Crystal; Symmetry; observed; Method; Theoretical density [g/cc]; Signed distance to the hull of all other phases (positive above) [meV/atom]
vanadium(III) oxyfluoride; Pmn2_1, No. 31; VOF (rutile, P42/mnm): density = 4.41 g/cm³ (X-ray density, X-ray cell); r2SCAN+U; 4.33; 8